Calculated properties

When tetragonal LiSr2(BO3)F2 [No. 113] is calculated with DFT-r2SCAN, the mean atomic volume is 12 A^3/atom.
When orthorhombic dibarium silicide [No. 62] is calculated with DFT-HSE06, the net magnetic moment μ is 0.0 Bohr magnetons per atom.